Simulation summary

[r2SCAN+rVV10] AgMnSnTe3 (space group P21/m): D(E_F) with spin-orbit interaction = 0.28 per eV per atom
[r2SCAN] Ba2Pt6AlP (space group R-3m): D(E_F) with spin-orbit interaction = 0.40 per eV per atom
[r2SCAN] LaIr2Zn9 (space group I41/amd): D(E_F) with spin-orbit interaction = 0.44 per eV per atom, atomisation energy per atom including spin-orbit effects = 2.84 eV atom⁻¹
[r2SCAN] Pd6Au5Ga (space group Immm, No. 71): D(E_F) with spin-orbit interaction = 0.27 per eV per atom
[r2SCAN+rVV10] Y5As4Te (space group Immm, No. 71): D(E_F) with spin-orbit interaction = 0.19 per eV per atom
[r2SCAN] Sr3Ca2Pt2 (space group C2/c): D(E_F) with spin-orbit interaction = 0.53 per eV per atom
[r2SCAN] Ta5P4 (space group I4/m): D(E_F) with spin-orbit interaction = 0.30 per eV per atom, atomisation energy per atom including spin-orbit effects = 6.48 eV atom⁻¹
[r2SCAN] Ir4PtGa5 (space group P4/mmm): D(E_F) with spin-orbit interaction = 0.22 per eV per atom